formula  case  theory  remark  result
CHF3/Si0.5Ge0.5(100) adsorption system, clean p(2×2) substrate with buckled dimers  molecular adsorption, coverage 0.82 nm⁻²  rev-vdW-DF2//r2SCAN+rVV10  the same calculation in r2SCAN+rVV10 missed its lab check; one random arrangement of the alloy  E_slab+ads − E_slab − E_ads,free -0.21 eV
a-Si3N4 terminated by F (4.3 nm⁻²) and NH (4.3 nm⁻²)  Al atom (bonded to 3 Cl, and to N of the surface) of intact adsorbed AlCl3, adsorbate coverage of 0.86 per nm²  PBEsol ΔSCF on r2SCAN+rVV10 geometries  its lab check passed, but had no case like this; one small patch, and a learned potential made the glass; the surface is metastable, as it has a lower form; its calibration, in a metal, may not carry over  EB(Al 2p3/2) (adsorbate-free surface E_vac = 0, calibrated to one experimental line) 79.36 eV
Ge–Si bond cleavage in Ge(OH)F2-SiH3 (a cluster model of SiGe) by HF in aqueous solution  3 additional explicit water molecules, 1 M etchant, associative mechanism  B3LYP-D4/C-PCM  this method missed its lab check; ωB97M-V's barriers for Ge and SiGe are far above those from measured etch rates  ΔG at 25 °C from the lower to the upper of the two points defining the ωB97M-V barrier 203.4 kJ mol⁻¹
extra H₂O molecule, whole or dissociated into two OH groups, in amorphous Ga-Zn oxide (Ga:Zn = 1:2)  void-adjacent site average  HISS  a learned potential made the glass; not checked against measurements, and a related check on crystals missed  ΔE(molecule → 2 OH) -0.51 eV
reaction Al(CH3)2Cl* → Al(CH3)Cl* + CH3* on Al-terminated γ-TiAl(110) precovered with 8.8 Cl per nm²  A = 1.37 nm²  harmonic transition-state theory on optB88-vdW//rev-vdW-DF2  the same calculation in rev-vdW-DF2 missed its lab check on clean surfaces' barriers; the layer has a lower arrangement that the search missed; the barrier may be far too high, as the path may not begin at the reactant's lowest pose; the saddle has no imaginary mode on a rigid slab; the surface itself rearranges; counts from the reactant's rearranged layer; the top may be too high, as its layer is in a higher form than the reactant's; the search may have missed a lower arrangement of the layer; may include a further rebuilding of the surface; the layer is metastable; the saddle is mainly another motion than the bond's breaking; may be too fast, as any rise to the separated fragments isn't counted  log10 γ (reaction probability per gas-phase collision with the surface, no blocking by the layer, 300 °C) -21.9
WO2Cl2 on Si-terminated tetragonal WSi2(112) with 8.0 preadsorbed Cl atoms per nm²  A = 1.24 nm²  rev-vdW-DF2  the surface itself rearranges; the layer rearranges into a higher form than its reference, and a lower one may exist; an adsorbed state may be short-lived; the layer has a lower arrangement that the search missed; may include a further rebuilding of the surface  maximum W–O bond distance in the adsorbate 2.13 Å
initially bare α-quartz SiO2(0001), closed by siloxane bridges, after replacing 0.7 O per nm² by S  reaction O(surface) + H2S(g) → S(surface) + H2O(g), 1.44 nm² cell  RPBE//r2SCAN+rVV10  not checked against measurements  integral reaction energy at this coverage, averaged from zero coverage 1.64 eV
SiO2 on a 4H-SiC(11-20) substrate  Si atom (bonded to 3 O at 1.61 to 1.72 Å and 1 C at 1.79 Å; 3.0 Å from the defect's centre; 0.4 Å into the amorphous SiO2 from the interface) at Si on C's site (charge +2; 2.6 Å into the 4H-SiC from the interface) in a stack  PBEsol ΔSCF on HSE06 geometries  atoms' shifts narrowly missed their lab check; one small model of the interface; includes a wider rearrangement of the stack; atoms move off their sites; the frozen core made Si's shifts 12% too large in test molecules  final-state term of ΔEB(Si 2p) relative to the same atom in the defect-free model 0.45 eV